| crystal | symmetry | functional | result |
|---|---|---|---|
| rhombohedral HgGa4As4S | R3m | r²SCAN | average net Bader charge per Hg atom 0.43 e; average net Bader charge per Ga atom 0.80 e; average net Bader charge per As atom -0.72 e; average net Bader charge per S atom -0.76 e |
| trigonal FePtSbO6 | P-31c | r2SCAN+U | average net Bader charge per Fe atom 2.00 e; average net Bader charge per Pt atom 1.64 e; average net Bader charge per Sb atom 3.04 e; average net Bader charge per O atom -1.11 e |
| monoclinic Ni2PdTe3 | P21/m | r2SCAN+rVV10 | average net Bader charge per Ni atom 0.07 e; average net Bader charge per Pd atom -0.17 e; average net Bader charge per Te atom 0.01 e |
| orthorhombic TiPt2Ga2 | Pmmn | r²SCAN | average net Bader charge per Ti atom 1.59 e; average net Bader charge per Pt atom -1.38 e; average net Bader charge per Ga atom 0.59 e |
| orthorhombic Y4Ir13Si9 | Pmmn | r²SCAN | average net Bader charge per Y atom 1.83 e; average net Bader charge per Ir atom -1.37 e; average net Bader charge per Si atom 1.16 e |
| orthorhombic Sc4NiGe3 | Pmm2 | r²SCAN | average net Bader charge per Sc atom 1.50 e; average net Bader charge per Ni atom -1.51 e; average net Bader charge per Ge atom -1.50 e |
| monoclinic BaYAuSe3 | P21/m | r2SCAN+rVV10 | average net Bader charge per Ba atom 1.45 e; average net Bader charge per Y atom 1.96 e; average net Bader charge per Au atom -0.15 e; average net Bader charge per Se atom -1.09 e |
| orthorhombic ZrAgInGa | Pmmm | r²SCAN | average net Bader charge per Zr atom 1.34 e; average net Bader charge per Ag atom -0.63 e; average net Bader charge per In atom -0.15 e; average net Bader charge per Ga atom -0.56 e |
| Yb3Al5O12 | Ia-3d | r²SCAN | average net Bader charge per Yb atom 2.17 e; average net Bader charge per Al atom 2.57 e; average net Bader charge per O atom -1.62 e |
| tetragonal LaIrPF | P4/nmm | r²SCAN | average net Bader charge per La atom 1.84 e; average net Bader charge per Ir atom -0.51 e; average net Bader charge per P atom -0.49 e; average net Bader charge per F atom -0.85 e |
| orthorhombic AlBS3 | Cmc21 | r2SCAN+rVV10 | average net Bader charge per Al atom 2.38 e; average net Bader charge per B atom 1.51 e; average net Bader charge per S atom -1.30 e |
| trigonal Pt2ZrO6 | P-31m | r²SCAN | average net Bader charge per Pt atom 1.68 e; average net Bader charge per Zr atom 2.71 e; average net Bader charge per O atom -1.01 e |
| monoclinic C15H13BrO3S | P21 | r2SCAN+rVV10 | average net Bader charge per C atom 0.15 e; average net Bader charge per H atom 0.07 e; average net Bader charge per O atom -1.18 e; average net Bader charge per S atom 0.38 e; average net Bader charge per Br atom -0.06 e |
| Hf3Si | Pm-3n | r²SCAN | average net Bader charge per Hf atom 0.59 e; average net Bader charge per Si atom -1.78 e |
| triclinic Cs2LiNbS4 | P-1 | r2SCAN+rVV10 | average net Bader charge per Cs atom 0.82 e; average net Bader charge per Li atom 0.89 e; average net Bader charge per Nb atom 1.92 e; average net Bader charge per S atom -1.11 e |
| trigonal Ba3Bi2ThO9 | P-3m1 | r²SCAN | average net Bader charge per Ba atom 1.61 e; average net Bader charge per Bi atom 2.21 e; average net Bader charge per Th atom 2.67 e; average net Bader charge per O atom -1.33 e |